Simulation summary

## amorphous Si3N4 surface with 4.3 NH2 nm⁻² and 4.3 NH nm⁻², reaction N-H* + Ir(MeCp)(chd) → N-Ir(chd)* + MeCpH (Ir(MeCp)(chd) = (1,3-cyclohexadiene)(methylcyclopentadienyl)iridium), in-plane cell area 1.16 nm², pressure of the gas 10 Pa
transition-state theory on optB88-vdW//r²SCAN+rVV10 results
remark: r2SCAN+rVV10 missed its lab check on sticking probabilities; a higher saddle may lie on the way; its edge-sharing tetrahedra may be unusually reactive; one patch of a glass that a learned potential made; the slab has a lower form
Arrhenius activation energy E_a with the adsorbed state as initial state, T = 250 °C: 1.65 eV
common logarithm of the forward reaction rate coefficient (per second, from the adsorbed state) at 250 °C: -3.9
log10 of the fraction of impinging molecules that react at 250 °C: -12.7

## W(110) (clean surface), dichlorobis(cyclopentadienyl)hafnium adsorbed on a full inhibitor layer of aniline (bound by aniline → C6H6N* + ½ H2; 2.7 per nm²), in-plane cell area 1.48 nm², pressure of the gas 10 Pa
transition-state theory on rev-vdW-DF2//r²SCAN+rVV10 results
remark: not checked against measurements; with estimated vibrations
log₁₀ of the equilibrium fractional surface coverage of the undissociated molecule at 250 °C, reactions excluded: -7.1

## Cu(111) (clean surface), reaction C8H18O3P* + H2 → OctPO3H2 + H* at a full inhibitor layer of octylphosphonic acid (bound by OctPO3H2 → PC8H18O3* + ½ H2; 5.4 per nm²), lateral cell area: 1.48 nm²
r²SCAN+rVV10 results
remark: this method missed its lab check on layers' densities and losses
reaction energy with the products still adsorbed, referenced to the separated reactants: 0.38 eV

## clean (100) surface of TiN, (cyclopentadienyl)indium adsorbed on a full inhibitor layer of aniline (bound by aniline → C6H6N* + ½ H2; 4.5 per nm²), lateral cell area: 1.78 nm²
r²SCAN+rVV10 results
remark: not checked against measurements; its electronic state is in doubt
molecular ΔE_ads (negative for binding): -0.29 eV